Computed values

compound  symmetry  case  method  work function [eV]
Zr2Mo3Si4  P21/c  (010) surface, 10.1 Å film  r²SCAN  3.65
TiWO₃ (001)  C2/m, no. 12  13.3 Å thick  PBEsol  2.94